Calculated properties

According to r2SCAN+rVV10, CrPSe4 (space group C2/m) has a mean Cr spin magnetic moment including the spin polarization it induces of 3 μB. At the r2SCAN+rVV10 level, Ca8As5P (space group I-4) shows an average Bader charge of Ca of 1.39 e, an average Bader charge of As of -1.84 e and an average Bader charge of P of -1.94 e. According to DFT-r2SCAN, SrMg8Ga4 (space group I4/mmm, no. 139) has an electronic DOS at the Fermi energy of 0.33 per eV per atom. At the DFT-r2SCAN level, Ag3Zn4Al4 (space group P-1, no. 2) shows a computed VBM–CBM gap of 0.00 eV.